First-principles data

crystal & system & functional & remark & result \\
\hline
bare Si(100), with buckled dimers (p(2×2)) & reaction SiMe3Cl → SiMe3* + Cl* (dissociative adsorption), 1.18 nm² cell & transition-state theory on HSE06-D3(BJ)//r2SCAN+rVV10 & r2SCAN+rVV10 missed its lab check on barriers & log10 of the rate of crossing the barrier in s⁻¹ (from the gas at 1 Torr, per free site, 200 °C) 4.6; log10 of the rate of crossing the barrier in s⁻¹ (from the gas at 1 Torr, per free site, 300 °C) 3.9; log10 of the rate of crossing the barrier in s⁻¹ (from the gas at 1 Torr, per free site, 400 °C) 3.4; log10 of the rate constant of crossing the barrier in s⁻¹ (from the adsorbed state, 100 °C) 7.1; log10 of the rate constant of crossing the barrier in s⁻¹ (from the adsorbed state, 200 °C) 8.0; log10 of the rate constant of crossing the barrier in s⁻¹ (from the adsorbed state, 300 °C) 8.7 \\
amorphous SiO2 with 4.1 F per nm² & etch step (*O)SiF3 + H2O(g) → *OH + SiF3(OH)(g) (H2O breaking the last Si-O back bond; once the site has reacted with 1 HF), at the Si that starts bonded to F at 1.56, F at 1.57, F at 1.57 and O at 1.61 Å, whose 1.61 Å bond breaks, 1.45 nm² cell & transition-state theory on HSE06-D3(BJ)//r2SCAN+rVV10 & r2SCAN+rVV10 missed its lab check on barriers; one patch of a glass that a learned potential made; one site of one small amorphous model; the surface is metastable, as it has a lower form & log10 of the rate of crossing the barrier in s⁻¹ (from the gas at 1 Torr, per free site, 25 °C) -8.9; log10 of the rate of crossing the barrier in s⁻¹ (from the gas at 1 Torr, per free site, 250 °C) -4.2; log10 of the rate of crossing the barrier in s⁻¹ (from the gas at 1 Torr, per free site, 600 °C) -1.6; log10 of the rate constant of crossing the barrier in s⁻¹ (from the adsorbed state, 25 °C) -2.1; log10 of the rate constant of crossing the barrier in s⁻¹ (from the adsorbed state, 250 °C) 3.9 \\